Computed values

| compound | space group | system | functional | mean distance to the nearest neighbour [Å] | shortest distance from B to its first shell of neighbours [Å] | longest distance from B to its first shell of neighbours [Å] |
|---|---|---|---|---|---|---|
| TaW2B4 | Immm | +2.25% shear strain between [100] and [010] | r2SCAN meta-GGA | 2.043 | 1.823 | 1.824 |